- Na3Ca3OsO8 [R-3m]: r2SCAN electron occupation of the 5d subshell per osmium atom 4.9, occupied Os 5d band centre relative to the VBM -6.32 eV, electron occupation of the 2p subshell per oxygen atom 5.1, occupied O 2p band centre relative to the VBM -2.95 eV
- CaMnTi2N4 [Cmcm]: r2SCAN electron occupation of the 3d subshell per manganese atom 5.3, band center ε_3d − E_F of occupied Mn states -3.31 eV, electron occupation of the 3d subshell per titanium atom 2.3, band center ε_3d − E_F of occupied Ti states -3.72 eV, electron occupation of the 2p subshell per nitrogen atom 4.3, band center ε_2p − E_F of occupied N states -4.40 eV